Simulation summary

Al(CH3)3(a) → Al(CH3)2(a) + CH3(a) on chlorine-precovered rhodium (111) at 6.0 Cl nm⁻² (surface cell area 1.01 nm²) was studied in harmonic transition-state theory on optB88-vdW//rev-vdW-DF2 (remark: the same calculation in rev-vdW-DF2 missed its lab check on clean surfaces' barriers; the layer rearranges into a higher form than its reference, and a lower one may exist; may be too fast, as any rise to the separated fragments isn't counted), where its log10(kf/s⁻¹) at 200 °C equals 12.2, its log10(kf/s⁻¹) at 300 °C equals 12.2, its log10(kf/s⁻¹) at 400 °C equals 12.3 and its log10 of the probability of reaction per impinging gas molecule at 300 °C, provided the layer does not block it equals 0.0.

Within harmonic transition-state theory on rev-vdW-DF2, the reaction AlH2Cl* → AlH2* + Cl* on Al/Rh-terminated RhAl(110) (remark: this method missed its lab check on barriers) is found to have a log10(kf/s⁻¹) at 200 °C of 5.3, a log10(kf/s⁻¹) at 300 °C of 6.5, a log10(kf/s⁻¹) at 400 °C of 7.3, a common logarithm of the rate constant of the back reaction in s⁻¹ per site, at 300 °C and unit coverages of 12.1 and a log₁₀ of the surface reaction probability per collision from the gas phase at 300 °C of 0.0.